Simulation summary

| Compound | Method | Energy from the start [eV] |
|---|---|---|
| Si: silicon with 1 As, 2 N and 1 H added, in charge state +1, structure 30e749 | PBEsol | -0.24 |